First-principles data

compound, case, method, HOMO level of the slab before the etch step (E_vac = 0) [eV], pre-reaction lowest unoccupied energy level of the slab with respect to vacuum [eV], "out-of-plane dipole change per cell at the transition state (relative to the surface before reaction, positive outwards) [e Å]"
"hydroxylated α-cristobalite SiO2(101) (4.9 OH/nm², single silanols)", "etch step (*O)SiF2(CH3) + HF(g) → *OH + SiF3(CH3)(g) (HF breaking the last Si-O back bond), simulation cell of 1.63 nm²", r²SCAN+rVV10, -8.14, -1.44, -0.31